Simulation summary

clean Ru(0001), surface Ru atom (bonded to 9 Ru, and to 2 C and Mo of the adsorbate; 0.1 Å above the adsorbate-free surface's top heavy atom) beside intact adsorbed Mo(C6H6)2, adsorbed at a surface density of 0.99 × 10¹⁴ per cm² by r2SCAN+rVV10 (remark: partly dissociated, with a bond stretched by over 18%; at best metastable, as a reacted form is lower) -> shortest bond length Ru-Ru 2.66 Å, longest bond length Ru-Ru 2.82 Å, shortest bond length Ru-C (to the adsorbate) 2.25 Å, longest bond length Ru-C (to the adsorbate) 2.34 Å, bond length Ru-Mo (to the adsorbate) 2.99 Å